Calculated properties

Calculations on a dilute W solute in Mo5C2 (C2/c) with r2SCAN yield a heat of solution of W of 0.09 eV, a heat of solution of W at saturation of 0.10 eV and a change of volume by one atom of W of 0.2 Å³.